monoclinic TiMoN2O2 [C2/m] | DFT-PBEsol | enthalpy of formation -1.6 eV/atom
(11-20)-oriented rhombohedral KO3Br surface [R3m], 8.9 Å thick film | DFT (r2SCAN) | ionization potential 6.8 eV
hexagonal perovskite RbNiCl3 | DFT (LDA) | total magnetic moment per atom 0.4 μ_B/atom
tungsten molybdenum silicide (WMoSi4), slab cut parallel to the (100) plane, ~8 Å thick ({001} of the parent tetragonal lattice), outermost Si replaced by Ge | DFT-PBE | ⟨dNN⟩ 2.623 Å | thickness t measured between outermost atomic centres 6.785 Å | distance from a substituent to the closest unsubstituted atom of the slab 2.705 Å
orthorhombic calcium zirconium silicide (CaZrSi2) [Amm2] | DFT-PBE | length of lattice vector a 3.757 Å | b lattice parameter 4.095 Å | unit-cell edge length c 10.45 Å | crystal density 3.875 g/cm3 | ⟨dNN⟩ 2.645 Å | shortest interatomic contact 2.458 Å
orthorhombic NbTi3Si2Ge2 [Pmmm] | PET-OMat-S (machine-learned potential) | enthalpy of formation -0.4 eV/atom
trigonal magnesium cadmium zinc telluride (Mg2CdZnTe4) [P3m1], neutral Cd-site vacancy (V_Cd), vs. pure elements, 32 atoms/cell | PET-OMat-S (machine-learned potential) | energy of formation 2.3 eV
Mn2SbBi [P-6m2], (11-20) surface, 6.3 Å film | PW91 | E_vac − EF 4.2 eV
monoclinic B6P5As [Cm], neutral P-site vacancy (V_P) (site 4 of 5), vs. pure elements, 36 atoms/cell | DFT (LDA) (remark: doubtful: it includes the strain energy of another functional's geometry) | energy of formation 6.2 eV
Hg5SeTe4 [Cm] | DFT-PBEsol | shortest interatomic contact 2.659 Å
monoclinic yttrium scandium tantalum oxide (YScTa2O8) [P2], Zr-on-Sc substitution (Zr_Sc), 1/4 substitution | DFT (r2SCAN) | cell spin magnetic moment 1 μ_B | highest spin moment of any atom 0.061 μ_B
rhombohedral Hg2SeTe [R3m] | DFT-PBEsol | mean atomic volume 32 Å³/atom
WSiC2 [P3m1], (11-20) surface, 7.7 Å film | DFT-PBE | E_vac − EF 4.6 eV
orthorhombic hafnium niobium vanadium oxide (HfNbV2O8) [Pmmm] | PBE+U | calculated band gap 0.0 eV
(010)-oriented orthorhombic SnSiO4 surface [Cmmm], 6.4 Å thick film | HSE06@PBE | calculated band gap 3.3 eV
monoclinic CoNiAl5 intermetallic [Cm] | MACE-MPA-0 (machine-learned potential) (remark: without LO-TO splitting) | highest Γ-point phonon frequency 383 1/cm